DFT results

tetragonal Co2HfSiB (I4mm) / DFT-r2SCAN / ΔHf: -0.63 eV/atom
orthorhombic Ga4AuPdSr2 (Amm2) / DFT-r2SCAN / ΔHf: -0.62 eV/atom
monoclinic AlAg5 (Cm) / DFT-r2SCAN / ΔHf: -0.02 eV/atom
rhombohedral BaSrSe2O6 (R-3) / DFT-r2SCAN / ΔHf: -1.96 eV/atom
orthorhombic Ir2PuCa2 (Immm) / DFT-r2SCAN / ΔHf: -0.55 eV/atom
tetragonal Al4V2Sc (I4/mmm) / DFT-r2SCAN / ΔHf: -0.44 eV/atom
La8RuIn3 (P63mc) / DFT-r2SCAN / ΔHf: -0.48 eV/atom
orthorhombic PtCa3N (Pnma) / DFT-r2SCAN / ΔHf: -0.90 eV/atom